W2TaMo3 in Cmm2, on the lattice of Ti2TaMo3; r2SCAN meta-GGA; λ: 0.282; electronic mean free path at room temperature: 16.81 nm
SrPdAs in P63/mmc; r2SCAN meta-GGA (remark: doubtful); λ: 0.582
MgScAg2 in Fm-3m; DFT (PBEsol); λ: 0.328; electronic mean free path at room temperature: 7.540 nm
CuIn in C2/m; DFT (PBEsol); λ: 0.342; electronic mean free path at room temperature: 18.40 nm
YCu3Al2 in Cmmm; r2SCAN meta-GGA; λ: 0.295; electronic mean free path at room temperature: 11.56 nm
VW in Cmmm, on the lattice of TaW; r2SCAN meta-GGA; λ: 0.664; electronic mean free path at room temperature: 4.366 nm
Rh7Al in Fm-3m; r2SCAN meta-GGA; λ: 0.380; electronic mean free path at room temperature: 6.739 nm
Hf2RuRh in Fm-3m, on the lattice of Ti2RuRh; r2SCAN meta-GGA; λ: 0.441; electronic mean free path at room temperature: 6.981 nm
Mo, +1.6% biaxial strain in the (110) plane; DFT (PBEsol); λ: 0.441; electronic mean free path at room temperature: 12.08 nm [lab value: unstrained Mo (bcc, Im-3m): electron–phonon coupling constant = 0.41]
YNi3Ga2 in Cmmm; r2SCAN meta-GGA; λ: 0.403; electronic mean free path at room temperature: 6.012 nm
W6MoSn in Pm-3, on the lattice of Nb6MoSn; DFT (PBEsol); λ: 0.650; electronic mean free path at room temperature: 3.352 nm
Cu7Ge in Fm-3m, +1.5% shear strain between [110] and [001]; r2SCAN meta-GGA; λ: 0.207; electronic mean free path at room temperature: 19.39 nm
CoCuAl2 in Cmme, on the lattice of IrCuAl2; r2SCAN meta-GGA (remark: doubtful); λ: 0.131; electronic mean free path at room temperature: 65.78 nm
MoTaNbAl9 in Fmm2; r2SCAN meta-GGA; λ: 0.487; electronic mean free path at room temperature: 4.547 nm
TiZn in Pmma, on the lattice of TiAl; DFT (PBEsol); λ: 0.400; electronic mean free path at room temperature: 3.188 nm
ordered Mo0.75W0.25 in Pm-3n; r2SCAN meta-GGA; λ: 0.381; electronic mean free path at room temperature: 7.005 nm
HfTiMoNi in F-43m; r2SCAN meta-GGA; λ: 0.133; electronic mean free path at room temperature: 13.88 nm
Ru2RhAl3 in Cmmm; DFT (PBEsol); λ: 0.286; electronic mean free path at room temperature: 10.93 nm
Ta2ZrN3 in Ima2; r2SCAN meta-GGA; λ: 0.332; electronic mean free path at room temperature: 7.645 nm
BaLaSi2 in Cmcm; DFT (PBEsol); λ: 0.325; electronic mean free path at room temperature: 4.266 nm
Ga2Al2N3P in P3m1, +2.4% uniaxial strain along [1-100]; DFT (PBEsol) (remark: doubtful); λ: 0.176; electronic mean free path at room temperature: 41.65 nm
Ti4O in Pm-3m, on the lattice of Zr4O; DFT (PBEsol); λ: 0.740; electronic mean free path at room temperature: 1.580 nm
Mg6Al2N in Fm-3m; r2SCAN meta-GGA; λ: 0.357; electronic mean free path at room temperature: 10.80 nm
TaMoCN in Pmm2; r2SCAN meta-GGA (remark: doubtful); λ: 0.078; electronic mean free path at room temperature: 37.15 nm
PdGe in P213; DFT (PBEsol); λ: 0.399; electronic mean free path at room temperature: 4.720 nm
Cu4Pt in C2/m; r2SCAN meta-GGA; λ: 0.117; electronic mean free path at room temperature: 32.30 nm
RhGe2 in Pnnm; r2SCAN meta-GGA; λ: 0.542; electronic mean free path at room temperature: 5.502 nm
Hf2ZrNi in P4/mmm; r2SCAN meta-GGA (remark: doubtful); λ: 0.686
V3Ru in Pm-3n; DFT (PBEsol); λ: 0.487; electronic mean free path at room temperature: 3.466 nm
NbVRe2 in Fm-3m; DFT (PBEsol) (remark: doubtful: two programs disagree under PBEsol); λ: 0.207
WTiSiGe in Pmm2; r2SCAN meta-GGA; λ: 0.444; electronic mean free path at room temperature: 6.109 nm
ordered CuS0.5Te0.5 in P-4m2, +1.6% biaxial strain in the (100) plane; r2SCAN meta-GGA; λ: 0.472; electronic mean free path at room temperature: 6.373 nm